PbLiRb2Br5 [Cmc2_1] | r²SCAN+rVV10 | mean atoms-in-molecules (AIM) basin volume for Rb: 28.1 Å^3 | mean atoms-in-molecules (AIM) basin volume for Li: 4.0 Å^3 | mean atoms-in-molecules (AIM) basin volume for Pb: 25.6 Å^3 | mean atoms-in-molecules (AIM) basin volume for Br: 42.6 Å^3
Fe2Ti3SnP6O24 [P1] | r²SCAN+U | mean atoms-in-molecules (AIM) basin volume for Fe: 11.4 Å^3 | mean atoms-in-molecules (AIM) basin volume for Ti: 7.6 Å^3 | mean atoms-in-molecules (AIM) basin volume for Sn: 9.6 Å^3 | mean atoms-in-molecules (AIM) basin volume for P: 2.8 Å^3 | mean atoms-in-molecules (AIM) basin volume for O: 15.5 Å^3
PtIr2Fe [P2/m] | r2SCAN meta-GGA | mean atoms-in-molecules (AIM) basin volume for Fe: 9.7 Å^3 | mean atoms-in-molecules (AIM) basin volume for Ir: 15.4 Å^3 | mean atoms-in-molecules (AIM) basin volume for Pt: 15.8 Å^3
MoTa4 [I4/mmm] | r2SCAN meta-GGA | mean atoms-in-molecules (AIM) basin volume for Ta: 17.3 Å^3 | mean atoms-in-molecules (AIM) basin volume for Mo: 18.0 Å^3
Cu3PuSe3 [R-3] | r2SCAN meta-GGA | mean atoms-in-molecules (AIM) basin volume for Cu: 14.0 Å^3 | mean atoms-in-molecules (AIM) basin volume for Pu: 20.8 Å^3 | mean atoms-in-molecules (AIM) basin volume for Se: 26.6 Å^3
InSb2Te [P4/mmm] | r²SCAN+rVV10 | mean atoms-in-molecules (AIM) basin volume for In: 22.9 Å^3 | mean atoms-in-molecules (AIM) basin volume for Sb: 29.8 Å^3 | mean atoms-in-molecules (AIM) basin volume for Te: 34.2 Å^3
MnMoSb [F-43m] | r2SCAN meta-GGA | mean atoms-in-molecules (AIM) basin volume for Mo: 16.7 Å^3 | mean atoms-in-molecules (AIM) basin volume for Mn: 12.5 Å^3 | mean atoms-in-molecules (AIM) basin volume for Sb: 21.6 Å^3
Cs2TeF6 [P63mc] | r2SCAN meta-GGA | mean atoms-in-molecules (AIM) basin volume for Cs: 36.1 Å^3 | mean atoms-in-molecules (AIM) basin volume for Te: 15.8 Å^3 | mean atoms-in-molecules (AIM) basin volume for F: 16.6 Å^3